DFT results

hydroxylated α-cristobalite SiO2(101) (single silanols, 4.9 OH/nm²), S atom (in a molecule with no bond to the surface; bonded to H and C; accepting an H bond from O) of intact adsorbed BuSH, coverage = 0.61/nm2 by r2SCAN ΔSCF on r2SCAN+rVV10 geometries (remark: its lab check passed, but had no case like this) → core-level S 2p3/2 binding energy (from the vacuum level of the adsorbate-free surface, calibrated to one measured line) 169.01 eV
beta-Si3N4, B–H complex (B(Si)–H(i)), lowest-energy configuration for each charge state by HSE06 hybrid DFT (remark: not checked against measurements) → lowest principal value of the elastic dipole (positive if it expands the crystal) (charge 0) -10.6 eV, middle principal value of the elastic dipole (positive if it expands the crystal) (charge 0) -3.4 eV, highest principal value of the elastic dipole (positive if it expands the crystal) (charge 0) 5.9 eV
electron-induced dipolar dissociation of gaseous Mn(OH)(CO)3 into Mn(CO)3⁺ and OH⁻ by ωB97M-V//ωB97X-D3(BJ) (remark: not checked against measurements) → thermochemical threshold energy at 0 K 8.71 eV
indium gallium oxide (amorphous, 1 In per 5 Ga), O atom (neighbours Ga at 1.86 Å (which has 3 O), In at 2.10 Å (6 O), In at 2.18 Å (5 O); 3.17 Å from the defect) at an O vacancy holding one H (charge 0; as H on metal; the missing O was bonded to 1 In and 2 Ga; nearest metals Ga at 1.8 Å, Ga at 2.0 Å, In at 2.1 Å, Ga at 3.6 Å and Ga at 3.6 Å) by r2SCAN meta-GGA (remark: not checked against measurements; a learned potential made the glass; it may ionize in a larger cell; this form is never the stable one in HSE06) → isotropic ¹⁷O hyperfine coupling -65.6 MHz, principal ¹⁷O hyperfine value (smallest in size) -50.8 MHz, principal ¹⁷O hyperfine value (middle in size) -51.6 MHz, principal ¹⁷O hyperfine value (largest in size) -94.2 MHz
gas-phase dissociative electron attachment e⁻ + InMe2(dmp) → InMe(dmp)⁻ + CH3, dmp: 3-dimethylaminopropyl by B2GP-PLYP-D3(BJ)//ωB97X-D3(BJ) (remark: not checked against measurements) → thermochemical threshold energy at 0 K 1.93 eV
antipolar Pbca Hf0.5Zr0.5O2 (100) slab in vacuum (6 cation layers), 1 NH-for-O substitution(s) per 27 Å² surface cell on each side, layer-by-layer Hf/Zr ordering, indices of the 10.0 × 5.2 × 5.1 Å bulk cell by r2SCAN+rVV10 (remark: not checked against measurements) → mean bond length of O bound to 4 cations (at the surface) 2.19 Å, mean Bader charge of O bound to 4 cations (at the surface) -1.35 e
amorphous In-Ga-Zn-O (In:Ga:Zn = 10:1:1), Ga atom (bonded to 4 O; to 5 O without the defect; 2.35 Å from the defect) at an O vacancy holding two H (charge +2; as one H on metal and a hydroxyl; the missing O was bonded to 2 In, 1 Ga and 1 Zn; nearest metals In at 2.1 Å, Zn at 2.2 Å, In at 2.2 Å, Ga at 2.4 Å and Ga at 3.7 Å) by r2SCAN meta-GGA (remark: not checked against measurements; a learned potential made the glass; without the cell's charged background, about 0.2 eV higher per unit of positive charge; with the core hole its sign may differ) → initial-state Ga 1s binding-energy shift (relative to its element's mean in the defect-free film) 0.19 eV, initial-state Ga 1s binding-energy shift (relative to the same atom without the defect) 0.31 eV
amorphous In-Ga-Zn-O (In:Ga:Zn = 2:3:1), O atom (bonded to 2 In and 1 Ga; 2.82 Å from the defect) at an O vacancy (charge 0; the missing O was bonded to 1 In and 2 Ga; nearest metals Ga at 1.4 Å, Ga at 1.7 Å, In at 2.3 Å, Ga at 3.5 Å and Zn at 3.6 Å) by HSE06 on r2SCAN geometries (remark: such values missed their lab check; a learned potential made the glass) → quadrupole coupling C_Q of ¹⁷O 4.99 MHz
amorphous In-Ga-Zn-O (In:Ga:Zn = 5:1:6), O atom (neighbours Zn at 1.96 Å (which has 4 O), Zn at 2.02 Å (4 O), In at 2.09 Å (4 O), Zn at 2.10 Å (4 O); 2.3 Å from the defect) at an O vacancy (charge 0; the missing O was bonded to 2 In and 2 Zn; nearest metals Zn at 2.1 Å, In at 2.3 Å, Zn at 2.3 Å, In at 2.5 Å and Zn at 2.9 Å) by r2SCAN ΔSCF (remark: not checked against measurements; a learned potential made the glass; it may ionize in a larger cell) → core-level O 1s binding-energy shift (relative to its element's mean in the defect-free film) 0.15 eV
aqueous equilibrium [NbO(OH)4(H2O)]⁻ + H3PO4 ⇌ [NbO(HPO4)(OH)2(H2O)]⁻ + 2 H2O, ligand, in any protonation state: phosphate by ωB97M-V/SMD//B3LYP-D4 with 12 explicit outer waters plus a DLPNO-CCSD(T) correction found without them (remark: not checked against measurements, and ωB97M-V/SMD's mean absolute error on binding constants is 1.8 log units) → log10 of the equilibrium constant at 25 °C 6.2
Cu (Fm-3m), free-standing (100) slab, 0.72 nm thick,, 4 atomic layers thick, top surface covered by an ordered chlorine overlayer at 7.8 atoms nm⁻², T = 300 K, current ∥ [011] by RPBE on rescaled r2SCAN geometries (remark: not checked against measurements) → ballistic conductance per width 6.79 G₀/nm, ballistic conductance per cross-sectional area 0.716 ×10¹⁵ S/m², ratio to the bulk's ballistic conductance per area 0.640, ratio to the bulk's conductivity (at the same constant relaxation time) 0.445, ratio to the clean film's ballistic conductance (along the same crystal direction) 0.635
bare Mo(110), reaction [C5H4N]* + Hf(NMe2)4 → NMe2* + [C5H4N]Hf(NMe2)3* (Hf(NMe2)4 = tetrakis(dimethylamido)hafnium) at a full inhibitor layer of pyridine (bound by pyridine → C5H4N* + ½ H2; 4.6 per nm²), less one molecule per cell,, 1.54 nm² cell by r2SCAN+rVV10 (remark: not checked against measurements) → reaction energy (from the separated reactants to the adsorbed products) -0.54 eV